Compound & Case & Method & Remark & Result \\
\hline
gas-phase reaction Zr(OMe)4(CO) → Zr(OMe)4 + CO & - & PBE0-D3(BJ) & - & Zr-C bond length to the leaving ligand in the reactant 2.966 Å; Σ(Wiberg-Mayer bond orders) to the leaving ligand 0.12; relaxed bond stiffness (inverse compliance) of the bond being cleaved 4 N/m; Bader fragment charge of the leaving ligand before dissociation 0.00 e; vertical bond dissociation energy, electronic energy only 18 kJ mol⁻¹ \\
hexagonal GaN & F incorporated on the N sublattice complexed with a Ga vacancy, charge +2, spin 3/2, about Cs symmetry, nucleus: Ga with 4 N at 1.93 to 1.94 Å, 1.94 Å from the atom with the most spin, mean of 2 alike & PBEsol on HSE06 geometries & a state with opposed spins is lower; the ground state is unsure & ⁶⁹Ga quadrupolar coupling constant C$_Q$ 6.19 MHz; local spin population from Voronoi analysis 0.001 electrons \\
clean TiN(100) surface & N atom (in C3H8N; bonded to 2 C, and to Ti of the surface) of the adsorbed product of the step Hf(NEtMe)4 → Hf(NEtMe)3* + NEtMe*, adsorption density 0.86 nm⁻² & RPBE ΔSCF on r²SCAN+rVV10 geometries & not checked against measurements; the product may have lower forms; the hole is probably overscreened in this small cell & core-level N 1s binding-energy shift (relative to N bonded to 2 C and Hf in gaseous Hf(NEtMe)4, after adding the adsorbate-free surface's work function) -2.15 eV \\
transition state for conversion of TiI₄ and N₂H₄ into Ti(NH₂NH)I₃ and HI by homogeneous vapor-phase protonolysis & 2-step reaction in the singlet state, step 1 & ωB97X-D3(BJ) & - & length of the Ti–I bond that is cleaved in the reaction 4.29 Å; Ti-I Mayer bond order (bond broken by the reaction) 0.05; length of the H–N bond that is cleaved in the reaction 1.07 Å; H-N Mayer bond order (bond broken by the reaction) 0.78; r_Ti–N (bond formed during the reaction) 2.05 Å; Mayer bond order of the Ti–N bond formed in the reaction 1.26 \\